Sr₂PbSnO in P4/mmm by r²SCAN+rVV10 (remark: doubtful: it includes the strain energy of another functional's geometry) -> E_mix (ref. Sr₃SnO and Pb₃SnO, both Pm3̄m) -78.00 meV/atom